At the EV93 level, CaTiGe2O7 (C2) (+0.5% biaxial strain in the (001) plane) shows a calculated Eg (direct) of 3.336 eV.